Simulation summary

Task: estimate the SevenNet-l3i5 (machine-learned potential) result for Pb8SnSiGe2 (space group I4/mmm).
Answer: highest zone-centre vibration of the computed cell 170.0 cm⁻¹ and energy of mixing from Pb4SiGe and Pb4SnGe in the P4/mmm structure -5.747 meV/atom

Q: What does PBE+D3(BJ) give for a sheet of VSn2S2Se4 (space group C2/m) (1 layer)?
A: The mean distance to the nearest neighbour is 2.541 Å, the height between the outermost atoms is 3.275 Å, the lattice constant a is 3.573 Å and the lattice constant b is 19.43 Å.

Q: What does DFT (PBE) give for the NbWMo (100) surface (space group Fmm2) (t_film = 8.0 Å)?
A: The calculated band gap is 0.00 eV.

Task: estimate the DFT-LDA result for the (010) surface of NbWCN (space group Cm) (7.3 Å film).
Answer: density of states within about 0.2 eV of the Fermi level 0.542 states/eV per atom

Q: What does PBE+D3(BJ) give for Br substituting for Se (site 3 of 4) in W3MoSe4Te4 (space group P3m1) (1 in 12)?
A: The lattice constant a is 3.391 Å, the lattice constant c is 26.53 Å, the mean distance from the doped site to its 3 nearest neighbours is 2.662 Å and the change in volume per atom is 0.287 %.

Task: estimate the PW91 result for a two-dimensional crystal of SnO.
Answer: electron affinity 2.14 eV

Q: What does PBE0+D3(BJ)-ATM give for the ScCdInO4 (11-20) surface (space group R3m) (t_film = 8.5 Å)?
A: The ionization potential is 6.68 eV.

Q: What does r2SCAN+D3(BJ) give for a two-dimensional crystal of Ti4N4Cl3Br (space group Fmm2) (1L)?
A: The calculated band gap is 0.90 eV.

Task: estimate the GFN1-xTB (tight binding) result for GaAlAsP (space group I212121).
Answer: bulk modulus 65 GPa

Q: What does r2SCAN meta-GGA give for the (111) surface of diamond cubic Si (space group Fd-3m) (9.5 Å film, hydrogen-capped)?
A: The ionization potential is 4.99 eV.

Q: What does PBE0@PBE give for the LiAlO2 (001) surface (space group P41212) (t_film = 7.8 Å)?
A: The calculated smallest direct gap is 6.221 eV.

Task: estimate the PBE+D3(BJ) result for AlInSbBi (space group Pmm2) (remark: doubtful: the cell and its end members may not have kept one structure).
Answer: energy of mixing from In2SbBi and Al2SbBi in the P4mm structure 46.78 meV/atom